Calculated properties

When hexagonal In1 Pd3 Sn2 [P6̄m2] (under 1 GPa) is calculated with SOGGA11, the density of states within about 0.2 eV of the Fermi level is 0.476 states/eV per atom. When A15 Nb₃Au ((111) plane strained biaxially by +3%) is calculated with MN15-L, the density of states within about 0.2 eV of the Fermi level is 1.322 states/eV per atom. We ran r2SCAN meta-GGA on orthorhombic Cu2 Mn1 S4 Zr1 [Fmm2] and found that its volume is 20.3 Å³/atom. When triclinic C₈H₆N₂O₂Se₄ [P1̄] (with the lattice vectors of C₈H₆N₂O₂S₄) is calculated with r2SCAN+D3(BJ)-ATM, the hole mass (harmonic mean over directions) is 0.418 m_e. When orthorhombic Ge1 Nb2 Si2 Ta1 Ti3 [Imm2] is calculated with r2SCAN meta-GGA, the energy of formation is -0.67 eV/atom. We ran DFT-LDA on tetragonal carbon ditelluride [P4₂/mnm] (under 0.5 GPa) and found that its volume is 29.1 Å³/atom. We ran WC on orthorhombic Ba1 In2 Ir1 [Cmcm] (under 1 GPa) and found that its density of states within about 0.2 eV of the Fermi level is 0.507 states/eV per atom. We ran DFT (PBEsol) on rhombohedral Cu7 Nb6 [R3̄m] and found that its elastic constant C33 is 315.6 GPa, its elastic constant C44 is 75.06 GPa, its Poisson's ratio (Hill average) is 0.319, its longitudinal speed of sound in a polycrystal is 5.633 km/s, its transverse speed of sound in a polycrystal is 2.902 km/s and its elastic Debye temperature is 400.4 K.